According to LC-ωPBE-D3(BJ)/SMD//B3LYP-D4, the aqueous cleavage of the Si-F bond of Si(OSiH3)3-F (a cluster model of fluorinated SiO2) by water (helped by NH4⁺) (associative pathway, 3 additional explicit waters, etchant concentration 1 mol/L) (remark: this method missed its lab check; in ωB97M-V/SMD it lies below a neighboring minimum, so is no barrier from that side) has a G(TS2) − G(separated reactants) for H transfer at 25 °C of 54.3 kJ/mol.

At the BEEF-vdW on rev-vdW-DF2 geometries level, an ordered monolayer of the silanetriol C11H26O3Si (O-H* + R-Si(OH)3 → O-Si(OH)2R* + H2O, R = undecyl) on α-cristobalite SiO2(101) with 4.9 single silanols per nm² (2.45 molecules per nm², 1 per cell) (remark: not checked against measurements; the silanes aren't cross-linked) shows a SAM formation energy per molecule vs the unfunctionalized surface and gas-phase precursor (negative if exothermic) of -1.23 eV.